Simulation summary

Compound; Symmetry; Theory; Mean atomic volume [Å3/atom]
hexagonal AlC₂GaTa₄; P-6m2; r2SCAN+D3(BJ)-ATM; 14.1